HSE06 predicts that Li substituting for Na (site 2 of 2) in Na2SrSnI6 (R3) (1 in 6) has a computed largest energy gap near the Fermi level of 3.706 eV and a computed ε(lowest unoccupied) − ε(highest occupied) of 3.706 eV.
HSE06 gives a Bi2AsS2(010) slab (#12) (4.0 Å thick film) a mean NN distance of 2.525 angstrom, a film thickness measured between the outermost atomic centers of 2.448 angstrom and a separation of the closest pair of atoms of 2.471 angstrom.